Simulation summary

Task: estimate the DFT (r2SCAN) result for hexagonal ZrPtGa [P-62c, hexagonal] (r2SCAN structure).
Answer: ρ₀λ product along a (constant mean free path approximation) 85.2 ×10⁻¹⁶ Ω m², ρ₀λ product along c (constant mean free path approximation) 18.4 ×10⁻¹⁶ Ω m² and resistivity-mean free path product ρλ in the constant-λ approximation (from the orientationally averaged conductivity) 38.5 ×10⁻¹⁶ Ω m²

Task: estimate the LAK result for Heusler Cu$_2$ZrAl (remark: not checked against measurements).
Answer: ρ₀λ product (constant mean free path approximation) 12.4 ×10⁻¹⁶ Ω m²

Q: What does r2SCAN with spin–orbit coupling give for cubic SrTl [Pm-3m, cubic] (r2SCAN structure)?
A: The ρ₀λ product (constant mean free path approximation) is 15.1 ×10⁻¹⁶ Ω m².

Task: estimate the DFT-PBEsol result for tetragonal CaRu$_2$As$_2$ [I4/mmm, tetragonal] (r2SCAN structure).
Answer: ρ₀λ product along a (constant mean free path approximation) 25.6 ×10⁻¹⁶ Ω m², ρ₀λ product along c (constant mean free path approximation) 14.9 ×10⁻¹⁶ Ω m² and resistivity-mean free path product ρλ in the constant-λ approximation (from the orientationally averaged conductivity) 20.6 ×10⁻¹⁶ Ω m²

Task: estimate the LAK result for LaRhAs [I41md] (r2SCAN structure).
Answer: ρ₀λ product along a (constant mean free path approximation) 18.9 ×10⁻¹⁶ Ω m², ρ₀λ product along c (constant mean free path approximation) 32.7 ×10⁻¹⁶ Ω m² and resistivity-mean free path product ρλ in the constant-λ approximation (from the orientationally averaged conductivity) 22.0 ×10⁻¹⁶ Ω m²

Q: What does DFT-PBEsol give for Li2MgTl [Fm-3m] (r2SCAN structure)?
A: The ρ₀λ product (constant mean free path approximation) is 11.3 ×10⁻¹⁶ Ω m².

Task: estimate the DFT (r2SCAN) result for tetragonal TaMo$_2$B$_2$ [P4/mbm, tetragonal] (r2SCAN structure).
Answer: ρ₀λ product along a (constant mean free path approximation) 10.0 ×10⁻¹⁶ Ω m², ρ₀λ product along c (constant mean free path approximation) 10.7 ×10⁻¹⁶ Ω m² and resistivity-mean free path product ρλ in the constant-λ approximation (from the orientationally averaged conductivity) 10.2 ×10⁻¹⁶ Ω m²

Q: What does DFT (r2SCAN) give for ZrPtAl [P-62c] (r2SCAN structure)?
A: The ρ₀λ product along a (constant mean free path approximation) is 44.7 ×10⁻¹⁶ Ω m², the ρ₀λ product along c (constant mean free path approximation) is 12.2 ×10⁻¹⁶ Ω m² and the resistivity-mean free path product ρλ in the constant-λ approximation (from the orientationally averaged conductivity) is 23.7 ×10⁻¹⁶ Ω m².

Q: What does LAK give for orthorhombic YRh$_3$Si$_2$ [Imma, orthorhombic] (r2SCAN structure, axes c < a < b)?
A: The ρ₀λ product along a (constant mean free path approximation) is 21.3 ×10⁻¹⁶ Ω m², the resistivity–mean free path product for transport along b, constant-λ approximation is 62.0 ×10⁻¹⁶ Ω m², the ρ₀λ product along c (constant mean free path approximation) is 63.7 ×10⁻¹⁶ Ω m² and the resistivity-mean free path product ρλ in the constant-λ approximation (from the orientationally averaged conductivity) is 38.1 ×10⁻¹⁶ Ω m².

Task: estimate the LAK result for filled skutterudite BaRu$_4$Sb$_{12}$ (r2SCAN structure).
Answer: ρ₀λ product (constant mean free path approximation) 61.1 ×10⁻¹⁶ Ω m²

Task: estimate the DFT (r2SCAN) result for Tl [Fm-3m] (r2SCAN structure) (remark: the lattice has imaginary phonons at 295 K in one or more functionals).
Answer: ρ₀λ product (constant mean free path approximation) 8.11 ×10⁻¹⁶ Ω m²

Task: estimate the hybrid DFT (HSE06) result for rhombohedral Li$_2$AgGe [R-3m, rhombohedral] (r2SCAN structure).
Answer: ρ₀λ product along a (constant mean free path approximation) 17.1 ×10⁻¹⁶ Ω m², ρ₀λ product along c (constant mean free path approximation) 75.5 ×10⁻¹⁶ Ω m² and resistivity-mean free path product ρλ in the constant-λ approximation (from the orientationally averaged conductivity) 23.1 ×10⁻¹⁶ Ω m²

Task: estimate the TASK result for B2 PdBe (remark: not checked against measurements; the lattice has imaginary phonons at 295 K in one or more functionals).
Answer: ρ₀λ product (constant mean free path approximation) 7.64 ×10⁻¹⁶ Ω m²

Task: estimate the DFT (r2SCAN) result for pyrite-type NiAs2 [Pa-3] (r2SCAN structure).
Answer: ρ₀λ product (constant mean free path approximation) 36.1 ×10⁻¹⁶ Ω m²

Task: estimate the DFT (r2SCAN) result for hexagonal HfCo$_6$Ge$_6$ [P6/mmm, hexagonal] (r2SCAN structure).
Answer: ρ₀λ product along a (constant mean free path approximation) 32.3 ×10⁻¹⁶ Ω m², ρ₀λ product along c (constant mean free path approximation) 7.93 ×10⁻¹⁶ Ω m² and resistivity-mean free path product ρλ in the constant-λ approximation (from the orientationally averaged conductivity) 15.9 ×10⁻¹⁶ Ω m²

Task: estimate the LAK result for orthorhombic Y$_2$Al [Pnma, orthorhombic] (r2SCAN structure, axes b < a < c).
Answer: ρ₀λ product along a (constant mean free path approximation) 23.2 ×10⁻¹⁶ Ω m², resistivity–mean free path product for transport along b, constant-λ approximation 32.4 ×10⁻¹⁶ Ω m², ρ₀λ product along c (constant mean free path approximation) 23.3 ×10⁻¹⁶ Ω m² and resistivity-mean free path product ρλ in the constant-λ approximation (from the orientationally averaged conductivity) 25.6 ×10⁻¹⁶ Ω m²